Computed values

transition-state theory on rev-vdW-DF2//r²SCAN+rVV10 predicts that the reaction MoCl5 → MoCl4* + Cl* at a full inhibitor layer of phenol (bound by phenol → C6H5O* + ½ H2; 5.6 per nm²), less one molecule per cell, on TiN (100), bare (1.78 nm² surface unit cell, gas-phase pressure of 10 Pa) (remark: not checked against measurements; each molecule is taken to wait as the bound ion; from a constrained structure, not a true saddle; the top may be a constrained point on the way into the layer; with estimated vibrations) has a log10 of the rate constant of the reverse reaction in s⁻¹ at 400 °C of -11.0 and a log10 of the reaction probability at 400 °C of -11.6. transition-state theory on rev-vdW-DF2//r²SCAN+rVV10 predicts that the reaction Hf(NMe2)4 → C8H23HfN4* + H* (by C-H scission, on the surface's metal atoms; Hf(NMe2)4 = tetrakis(dimethylamido)hafnium) at a full inhibitor layer of aniline (bound by aniline → C6H6N* + ½ H2; 4.0 per nm²) on (2×2)-O/Ru(0001) with 1/4 ML of O at hcp sites (1.76 nm² surface unit cell, gas-phase pressure of 10 Pa) (remark: not checked against measurements; a product has no bond to the surface, and might desorb; with estimated vibrations) has a log10 of the rate constant of the reverse reaction in s⁻¹ at 250 °C of 7.7.